First-principles data

SevenNet-l3i5 (machine-learned potential) predicts that Fe3Co3Pd2Ni4 (Cm) (+3.6% uniaxial strain along [100]) has an E_strain of 8.441 meV per atom and a tension-positive uniaxial stress of 6.235 GPa.
GFN1-xTB (tight binding) gives Pb3CdSeTe3 (Amm2) (+3.6% shear strain between [010] and [100]) an E_strain of 1.563 meV per atom and a τ of 0.484 GPa.